DFT results

compound & symmetry & system & method & result \\
\hline
KSnSb & P6$_3$mc & - & DFT-PBEsol & ΔE$_f$ -0.33 eV per atom \\
AlBP$_2$ & P-4m2 & -2.25% biaxial strain in the (110) plane, other dimensions held & DFT-PBE & wavenumber of the lowest-lying optical phonon at the Brillouin zone centre (negative if imaginary) 177.8 1/cm \\
NbGeSb & P4/nmm & - & rev-vdW-DF2 & mean density of states in a window of roughly ±0.2 eV centred on E$_F$ 0.304 states/eV per atom \\
MoAl$_2$ & P4/mmm & - & WC & mean density of states in a window of roughly ±0.2 eV centred on E$_F$ 0.497 states/eV per atom; Fermi-surface average of v$_F$ 4.211 10⁵ m/s \\